Computed values

Cd3 Hg1 S1 Se1 Te2 (Amm2, #38)
functional: r2SCAN
m<sub>h</sub>* (harmonic average over directions): 0.138 m_0
Γ-point frequency of the computational cell's topmost phonon branch: 246.9 cm^-1
alloy formation enthalpy from the Amm2 parent compounds Hg<sub>4</sub>SSeTe<sub>2</sub> and Cd<sub>4</sub>SSeTe<sub>2</sub>: 6.736 meV atom⁻¹

Al5 As4 In2 P3 (R3m, #160)
functional: r2SCAN
m<sub>h</sub>* (harmonic average over directions): 0.286 m_0

B1 Ga1 P2 (P3m1, #156)
functional: PBEsol
remark: doubtful: the gap is so narrow that the bands may be inverted
m<sub>h</sub>* (harmonic average over directions): 0.320 m_0

Ba1 Pb1 Se2 (P6<sub>3</sub>/mmc, #194)
functional: SCAN
m<sub>h</sub>* (harmonic average over directions): 0.570 m_0

Mg3In2O6 (R3m)
functional: AK13
remark: doubtful
m<sub>h</sub>* (harmonic average over directions): 3.118 m_0

Hg1 I2 O2 Sn1 Sr1 (Cm, #8)
functional: PBEsol
m<sub>h</sub>* (harmonic average over directions): 0.877 m_0
G<sub>VRH</sub>: 16.82 GPa
VRH Young's modulus: 43.61 GPa
Poisson's ratio (Voigt–Reuss–Hill average): 0.296
longitudinal wave speed c<sub>L</sub> in a polycrystal: 2.953 km/s

KAuI<sub>2</sub> (potassium diiodoaurate) (P6<sub>3</sub>/mmc, #194)
functional: PBEsol
remark: doubtful
m<sub>h</sub>* (harmonic average over directions): 1.297 m_0

HfSnGe2O8 (Imm2)
functional: r2SCAN
m<sub>h</sub>* (harmonic average over directions): 1.590 m_0

As1 P2 Sb1 Si2 Zn2 (P1, #1)
functional: PBEsol+D3(BJ)
m<sub>h</sub>* (harmonic average over directions): 0.180 m_0

Lu1 O8 Si2 Ta1 (I-4, #82)
functional: r2SCAN
m<sub>h</sub>* (harmonic average over directions): 1.617 m_0

BaCaOSe (P63mc)
functional: BEEF-vdW
m<sub>h</sub>* (harmonic average over directions): 1.619 m_0
G<sub>VRH</sub>: 17.38 GPa
VRH Young's modulus: 45.65 GPa
second-order elastic constant C<sub>11</sub>: 61.04 GPa
second-order elastic constant C<sub>12</sub>: 29.89 GPa

Ba1 Bi2 Ca4 O2 (Pmm2, #25)
functional: r2SCAN
m<sub>h</sub>* (harmonic average over directions): 0.221 m_0
Γ-point frequency of the computational cell's topmost phonon branch: 432.0 cm^-1

C1 N4 Ti2 (P-3m1, #164)
functional: LDA
m<sub>h</sub>* (harmonic average over directions): 0.811 m_0
G<sub>VRH</sub>: 24.70 GPa
VRH Young's modulus: 71.16 GPa
second-order elastic constant C<sub>11</sub>: 240.1 GPa
second-order elastic constant C<sub>12</sub>: 175.4 GPa

Sn2GeSi7 (R3m)
functional: r2SCAN
remark: doubtful: the gap is so narrow that the bands may be inverted
m<sub>h</sub>* (harmonic average over directions): 0.169 m_0

As1 Au2 P1 Se8 (C2, #5)
functional: vdW-DF2
remark: doubtful
m<sub>h</sub>* (harmonic average over directions): 0.588 m_0

Al1 Ga1 Sb2 (I-42d, #122)
functional: r2SCAN+rVV10
m<sub>h</sub>* (harmonic average over directions): 0.143 m_0

Ca1 I4 Li2 (C2/m, #12)
functional: rev-vdW-DF2
m<sub>h</sub>* (harmonic average over directions): 0.773 m_0

Cd5 Hg1 S1 Te5 (P3m1, #156)
functional: r2SCAN
m<sub>h</sub>* (harmonic average over directions): 0.190 m_0

C2 Ca1 N4 Zn1 (R-3m, #166), 1/1 superlattice
functional: LDA
m<sub>h</sub>* (harmonic average over directions): 0.960 m_0

CdHgZn2S4 (Cm)
functional: r2SCAN
m<sub>h</sub>* (harmonic average over directions): 0.396 m_0

YSc2AlO6 (R3)
functional: r2SCAN+D3(BJ)-ATM
m<sub>h</sub>* (harmonic average over directions): 1.571 m_0
Γ-point frequency of the computational cell's topmost phonon branch: 672.3 cm^-1
alloy formation enthalpy from the R-3 parent compounds YSc<sub>3</sub>O<sub>6</sub> and YAl<sub>3</sub>O<sub>6</sub>: 15.53 meV atom⁻¹

Al1 B2 Ga1 N4 (Amm2, #38)
functional: WC
m<sub>h</sub>* (harmonic average over directions): 0.627 m_0

In2 N4 Sc1 Y1 (Cm, #8)
functional: r2SCAN
m<sub>h</sub>* (harmonic average over directions): 0.577 m_0

Cl4 Cs2 Rb1 Tl1 (I4/mmm, #139)
functional: r2SCAN+D3(BJ)-ATM
m<sub>h</sub>* (harmonic average over directions): 0.842 m_0
Γ-point frequency of the computational cell's topmost phonon branch: 143.2 cm^-1